[HSE] gallium(III) arsenide (GaAs), Pd_Ga defect, charge -1, spin 1, about C3v symmetry, nucleus: As with 4 Ga at 2.45 to 2.47 Å, 6.18 Å from the atom with the most spin, mean of 6 alike (remark: the ground state is unsure; sensitive to the k-mesh; the isotropic part lacks core polarization; in a test radical the isotropic part was over 25% off the all-electron value): A_iso(⁷⁵As) = 20.6 MHz, axial hyperfine interaction parameter b for ⁷⁵As (where A∥ = a + 2b) = 5.83 MHz